DFT results

Compound & Symmetry & System & Functional & Remark & Result \\
\hline
Hf3VC2Si2 & P3m1 & - & r²SCAN+rVV10 & - & density of states within about 0.2 eV of the Fermi level 0.351 states/eV per atom; spin polarisation near the Fermi level 5.75 %; largest spin moment on one atom 0.641 μB \\
Sc2GaAlN4 & P4/mmm & at 3 GPa & DFT (r2SCAN) & - & volume 10.2 Å³/atom \\
RbBaP & P63/mmc & - & AM05 & - & energy of formation -0.74 eV/atom \\
Hf2Al & I4/mcm & on the lattice of Hf2Si & DFT (PBEsol) & without LO-TO splitting & top optical phonon 446 cm-1 \\
Ti3Ir2NiGa2Al & Amm2 & - & DFT (PBEsol) & - & density of states within about 0.2 eV of the Fermi level 0.386 states/eV per atom; shear modulus (Hill average) 92.30 GPa; Young's modulus (Hill average) 237.9 GPa; Poisson's ratio (Hill average) 0.289; longitudinal speed of sound in a polycrystal 5.667 km/s; transverse speed of sound in a polycrystal 3.089 km/s \\
Y4MnFeZn2C2 & I4/mmm & - & DFT (PBEsol) & - & Poisson's ratio (Hill average) 0.237; longitudinal speed of sound in a polycrystal 5.665 km/s; transverse speed of sound in a polycrystal 3.327 km/s; elastic Debye temperature 422.7 K \\
SrCa2Cd3O6 & C2/m & - & r²SCAN+rVV10 & doubtful & hole mass (harmonic mean over directions) 0.993 m_e \\
Ba2ZnSeO6 & Fm-3m & under biaxial strain of +2.4% in the (001) plane & DFT (LDA) & - & energy relative to the unstrained cell 5.619 meV/atom; mean in-plane stress, positive in tension 3.082 GPa \\
HfV3C2N2 & P3m1 & on the lattice of HfTa3C2N2 & DFT (r2SCAN) & - & mean distance to the nearest neighbour 2.232 Å; mean distance from the V site to its 6 nearest neighbours 2.244 Å \\
V4SiTe8 & F-43m & - & DFT (LDA) & doubtful: it includes the strain energy of another functional's geometry & energy of formation -0.28 eV/atom \\
AgCuZnSiSe4 & I-4 & - & DFT (PBEsol) & - & energy of formation -0.34 eV/atom \\
Ag2CuNbTe4 & P-42m & - & B1WC & - & calculated band gap 1.75 eV \\
monoclinic AlNbO4 & - & - & r²SCAN+D3(BJ)-ATM & - & mean electronic relative permittivity 3.899; long-wavelength refractive index (mean over directions) 1.975 \\
Cs3RbTe2 & P-4m2 & under biaxial strain of -0.75% in the (001) plane & hybrid DFT (HSE06) & - & calculated band gap 2.52 eV \\
tetragonal FeSi2 & - & under biaxial strain of -0.8% in the (001) plane & DFT (r2SCAN) & - & lowest optical phonon at the zone centre (negative if imaginary) 243.6 cm⁻¹ \\
PbF3 & Fm-3m & - & vdW-DF & - & volume 24.6 Å³/atom \\
KCuH2 & C2/m & - & PET-OMAD-S (machine-learned potential) & - & lowest optical phonon at the zone centre (negative if imaginary) 45.82 cm⁻¹ \\
In3GaS4Te2 & Cm & - & SOGGA & - & volume 27.9 Å³/atom \\
InGa5As6 & P31m & [11-20] axis strained by +3%, remaining dimensions unchanged & GFN1-xTB (tight binding) & without LO-TO splitting & top optical phonon 229 cm-1 \\
LiTaRuSi & F-43m & - & DFT (PBEsol) & - & mean electron mass 0.34 m_e \\
ScLiSSe & R3m & - & DD-r²SCANH & - & calculated band gap 2.78 eV \\
CsRbBr2 & R-3m & P = 3 GPa & DFT (PBEsol) & without LO-TO splitting & top optical phonon 114 cm-1 \\
Cu5SbTe2 & I4/mmm & - & rVV10 & - & bulk modulus 45 GPa \\
Zr3Ag2PdAl3 & P-62m & in the Zr3Rh2PdAl3 lattice & DFT (PBEsol) & - & mean distance to the nearest neighbour 2.656 Å; mean distance from the Ag site to its 9 nearest neighbours 2.764 Å \\